ordered Sr0.2Ca0.8S (space group C2/m, monoclinic), (100) surface plane, 17.5 Å film by PBEsol -> E_surf 1.29 J/m2